Calculated properties

Within ωB97M-V/SMD//B3LYP-D4, TS2 (Si(OSiH$_{3}$)(OH)F-OSiH$_{3}$ + H$_{3}$PO$_{4}$, Si–O cleavage, SiO$_{2}$ cluster model, aq.) (3 further explicit waters, etchant at 1 mol/L, associative path; at this point: H transfer) is found to have a Si-O Wiberg bond order (bond to the leaving group) of 0.47, an intrinsic atomic orbital (IAO) charge on the Si center of 1.92 e and an IAO atomic charge on the departing O atom of -0.92 e.